Computed values

Within r²SCAN, an O atom (bonded to 2 In and 1 Ga; 3.44 Å from the defect) at an O vacancy (charge +2; the missing O was bonded to 2 Ga and 1 Zn; nearest metals Ga at 1.6 Å, Zn at 1.9 Å, Zn at 2.5 Å, Ga at 2.8 Å and Zn at 3.1 Å) in amorphous InGaZnO4 (remark: such values missed their lab check; a learned potential made the glass; includes a lasting rearrangement of the glass; the sign means little, as η is near 1) is found to have a quadrupole coupling C_Q of ¹⁷O of 3.74 MHz and a field-gradient asymmetry η of 0.94.